DFT results

## CsRb3Te2Cl8Br4 in P-4m2
PET-MAD-S 1.6 (machine-learned potential) results
ΔE_f: -1.45 eV atom⁻¹

## Ti3Rh2Pt2 in C2/m, #12, Zn(Pt), 1 in 8
r2SCAN results
unit-cell edge length a: 8.432 Å
b-axis length: 3.920 Å
lattice constant c: 6.563 Å
average nearest-neighbor distance at the 12-coordinate dopant site: 2.778 Å
change in cell volume per atom: -0.125 %

## MgZn3STe3 in Pm, #6
SOGGA results
average volume per atom: 26.4 Å³/atom

## cadmium(II) chloride (CdCl2) in R-3m, #166, 2D sheet, 3 layers
LDA results
cleaving energy: 0.22 J/m^2